Crystal; Space group; Case; Theory; Remark; Result
strontium palladium antimonide SrPdSb; -; thin (11-20)-oriented layer, roughly 9 angstroms thick, using the ordered phase's crystallographic axes; DFT-PBEsol; -; "cell parameter a 4.416 Å; b-axis lattice constant 7.847 Å; average nearest-neighbour interatomic distance 2.786 Å; vertical distance between the top and bottom atoms 7.254 Å"
Fr2RbGaF6; Fm-3m; Al substituting for Ga, 1 in 4; HISS; -; "calculated largest Eg near the Fermi energy 8.868 eV; calculated energy of the lowest unoccupied state relative to the highest occupied state 8.868 eV"
Sc4RuIr3; I4/mmm; neutral Ru vacancy, 32-atom cell; DFT-HSE06; -; DOS near EF (about ±0.4 eV) 0.239 states/eV per atom
LiCNS; Pnma; (010) surface, 5.4 Å film; DFT-PBEsol; doubtful: the cells may differ in a second way, such as a distortion that only some of them made, so their differences needn't come from the stated change; ionization potential (IP) 6.51 eV
vanadium iron carbide VFe5C2; P2_1, No. 4; -; DFT-r2SCAN; doubtful; "average distance from V to its 2 nearest neighbors 2.071 Å; average distance from Fe to its 2 nearest neighbors 2.044 Å"
VSiO3; C2/c; (001) surface, 7.4 Å film; HSE03; "not the ground state; doubtful: the gap is so narrow that the bands may be crossed or inverted"; calculated band-gap energy 0.14 eV
(100)-oriented Cd2HgS2Se surface; Cmc2_1, No. 36; 12.6 Å thick film; DFT-HSE06; -; calculated minimum direct band gap 1.937 eV
HgZn5Se3Te3; Cm, No. 8; I(Te) (site 2 of 3), site fraction 1/9; DFT-r2SCAN; -; "calculated largest Eg near the Fermi energy 0.964 eV; calculated energy of the lowest unoccupied state relative to the highest occupied state 0.000 eV"
scandium hafnium zirconium nitride Sc3Hf2ZrN6; C2/m, No. 12; -; DFT-r2SCAN; -; DOS near EF (about ±0.4 eV) 0.230 states/eV per atom
L21 MnFe2Al; -; Co(Mn), site fraction 1/8; DFT-PBEsol; not the ground state; substitution energy 0.81 eV
Ti-Co-Cu-Al compound Ti2CoCu3Al2; Pm, No. 6; -; r²SCAN-L; -; DOS near EF (about ±0.4 eV) 0.688 states/eV per atom
Rh2Pt; I4/mmm; (100) surface, 8.1 Å film; DFT (LDA); doubtful: it includes the strain energy of another functional's geometry; surface energy γ 2.88 J/m^2
Sc10Bi3Sb5Te2; Amm2, No. 38; -; DFT-r2SCAN; -; ΔHf -1.09 eV per atom
AuInO2; R-3m; neutral Au interstitial, 28-atom cell, from the pure elements; DFT-r2SCAN; -; energy of formation 2.82 eV
Fe-Co-Pt-Ni compound Fe3CoPtNi3; Fmmm, No. 69; Cu(Ni) (site 1 of 3), with 16.7% copper; MS1; doubtful; net μ_spin per cell 25.2 μB
sodium strontium rhodium fluoride NaSrRhF6; P312, No. 149; -; r²SCAN+rVV10; -; ΔHf -2.92 eV per atom